{"formula": "free-standing HfO2 slab (parent phase: tetragonal P42/nmc, orientation: (100), cation layers: 4)", "case": "indices in the a, b, c = 3.6, 3.6, 5.2 Å setting, adsorbate-free", "xc": "HSE06 on r2SCAN+rVV10 geometries", "remark": "not checked against measurements; the film left that phase as it relaxed, and what it became depends on the search", "surface excess energy per unit area relative to the parent crystal, averaged over both sides [J m-2]": 1.113, "total energy relative to the bulk m-phase (P21/c) [meV per cation]": 793.4, "absolute difference in E_vac between the top and bottom surfaces [eV]": 0.00}